DFT results

1. famatinite-type Cu3AsSe4, ε_biax = +2% in the (001) plane, all other strains zero: PET-OMat-S (machine-learned potential) strain-induced change in total energy 7.403 meV/atom, mean in-plane normal stress in the tension-positive convention 2.554 GPa
2. strontiofluorite (SrF2), ε_biax = +1% in the (110) plane, all other strains zero: DFT-PBE strain-induced change in total energy 1.547 meV/atom, mean in-plane normal stress in the tension-positive convention 1.453 GPa
3. BiSbSe2Te [R3m], ε_biax = +1.5% in the (0001) plane, all other strains zero: PET-OMat-S+D3(BJ) (machine-learned potential) strain-induced change in total energy 3.634 meV/atom, mean in-plane normal stress in the tension-positive convention 1.320 GPa
4. KNaGeF6 [F-43m], under biaxial strain of -0.5% in the (001) plane: DFT-PBEsol strain-induced change in total energy 0.402 meV/atom, mean in-plane normal stress in the tension-positive convention -0.425 GPa